1. RaAg2SnSe4 in I222: DFT (PBEsol) calculated E_gap (HOMO-LUMO) 0.085 eV
2. TlSe-type indium monotelluride, Lu at the In position (Lu_In) (10-fold site), substituted fraction x = 1/16: DFT-LDA calculated E_gap (HOMO-LUMO) 0.000 eV
3. CsNa2H3 in Immm, neutral H vacancy (V_H) (4-fold site), 30-site supercell: r2SCAN50 calculated E_gap (HOMO-LUMO) 3.107 eV, cell spin magnetic moment 1 μB, maximum local spin moment 0.019 μB
4. BaPdAsO5 in C2/c, Te at the As position (Te_As), substituted fraction x = 1/4: hybrid DFT (HSE06) calculated E_gap (HOMO-LUMO) 0.000 eV
5. Sc2Rh5AlB2 in P4/mbm, neutral Sc vacancy (V_Sc), 40-site supercell: hybrid DFT (HSE06) calculated E_gap (HOMO-LUMO) 0.000 eV
6. V2Si2O7 in C2/m: hybrid DFT (HSE06) calculated E_gap (HOMO-LUMO) 2.808 eV, maximum local spin moment 1.693 μB
7. Cs2As3 in Fmmm, Si at the As position (Si_As) (site 2 of 2), substituted fraction x = 1/18: DFT (r2SCAN) calculated E_gap (HOMO-LUMO) 0.173 eV
8. SrSnS2 in Pmn21, neutral S vacancy (V_S) (next to 5 Sn and 1 Sr), 32-site supercell: WC calculated E_gap (HOMO-LUMO) 0.120 eV
9. α-aluminum fluoride, O at the F position (O_F), substituted fraction x = 1/24: mBJ calculated E_gap (HOMO-LUMO) 7.041 eV
10. Ge7Si3 in Cm, neutral Ge vacancy (V_Ge) (site 2 of 7), 30-site supercell: DFT (PBEsol) calculated E_gap (HOMO-LUMO) 0.000 eV
11. VTaO4 in C2/m, neutral Ta vacancy (Vac_Ta), 36-site supercell: HSE12s calculated E_gap (HOMO-LUMO) 1.714 eV, cell spin magnetic moment 7 μB, maximum local spin moment 1.592 μB
12. 1T-titanium disulfide in P-3m1, Bi at the S position (Bi_S), substituted fraction x = 1/18: r2SCAN+SOC calculated E_gap (HOMO-LUMO) 0.000 eV
13. K2H2AlOF5 in Cmcm, Pb at the Al position (Pb_Al), substituted fraction x = 1/4: DD-r2SCANH calculated E_gap (HOMO-LUMO) 4.840 eV, cell spin magnetic moment 1 μB, maximum local spin moment 0.425 μB
14. In6Ga2P2As5Te in P3m1, well-separated dopants: hybrid DFT (HSE06) calculated E_gap (HOMO-LUMO) 0.000 eV
15. HfZr2PtSe8 in P2/m, As at the Se position (As_Se) (next to 2 Pt and 1 Zr), substituted fraction x = 1/16: DFT-LDA calculated E_gap (HOMO-LUMO) 0.000 eV
16. Cd6Se5Te in Pmm2, neutral Te interstitial, 24-atom cell: DFT (PBEsol) calculated E_gap (HOMO-LUMO) 0.059 eV
17. Ag2HgSnS2Se2 in C2, As at the S position (As_S), substituted fraction x = 1/8: hybrid DFT (HSE06) calculated E_gap (HOMO-LUMO) 0.000 eV
18. cesium octahydrotriborate (CsB3H8) in Cmcm, neutral H vacancy (V_H) (site 2 of 3), 72-site supercell: PBE0 calculated E_gap (HOMO-LUMO) 3.133 eV, cell spin magnetic moment 1 μB, maximum local spin moment 0.100 μB
19. hexagonal gallium telluride, In at the Te position (In_Te), substituted fraction x = 1/16: r2SCAN+rVV10 calculated E_gap (HOMO-LUMO) 0.000 eV
20. H2CuSe2O6 in P21/c: LC-ωPBE (remark: not the ground state) calculated E_gap (HOMO-LUMO) 8.733 eV, maximum local spin moment 0.769 μB
21. LaAgSb in P63/mmc, Si substituting for Sb, 1 in 12: hybrid DFT (HSE06) calculated E_gap (HOMO-LUMO) 0.000 eV
22. Cd2GeAs4 in Pnma, Ni at the Ge position (Ni_Ge), substituted fraction x = 1/4: vdW-DF3-opt1 (remark: doubtful) calculated E_gap (HOMO-LUMO) 0.000 eV
23. Mg2C3 in Pnnm, Br substituting for Mg, 1 in 16: DD-RSH-CAM calculated E_gap (HOMO-LUMO) 1.265 eV, cell spin magnetic moment 1 μB, maximum local spin moment 0.163 μB
24. RbMgCrF6 in P312, Mn at the Cr position (Mn_Cr), substituted fraction x = 1/6: PBE0-1/3 calculated E_gap (HOMO-LUMO) 5.616 eV, cell spin magnetic moment 19 μB, maximum local spin moment 3.484 μB
25. Mg2TeO5 in C2/c, neutral Mg on the Te site (Mg_Te), 48-site supercell: r2SCAN+D3(BJ) calculated E_gap (HOMO-LUMO) 1.112 eV
26. SrSn2As2 in R-3m, Au substituting for Sn, 1 in 14: DFT-LDA calculated E_gap (HOMO-LUMO) 0.000 eV
27. W2CrSe4Te2 in P3m1: DD-RSH-CAM (remark: not the ground state; doubtful: the cells may be in different spin or electronic states, so their differences needn't come from the stated change) calculated E_gap (HOMO-LUMO) 1.193 eV
28. Ga2AlAsSb2 in Pm, In at the Ga position (In_Ga) (site 1 of 4), substituted fraction x = 1/8: BEEF-vdW calculated E_gap (HOMO-LUMO) 0.029 eV
29. InGaAsSb in I212121, neutral In-on-Sb antisite, 32-atom cell: hybrid DFT (HSE06) calculated E_gap (HOMO-LUMO) 0.000 eV
30. magnesium boron nitride (Mg3BN3) in P4/mmm: DFT (PBEsol) calculated E_gap (HOMO-LUMO) 0.182 eV
31. CdHgZn2Se4 in Pmm2: DFT-LDA calculated E_gap (HOMO-LUMO) 0.113 eV
32. CaMo6Te6 in P-6, neutral Mo interstitial (Mo_i), 26-site supercell: hybrid DFT (HSE06) (remark: doubtful: the moment doesn't fit the electron count, so bands are partly filled on this k-mesh) calculated E_gap (HOMO-LUMO) 0.000 eV, cell spin magnetic moment 3.75 μB, maximum local spin moment 3.642 μB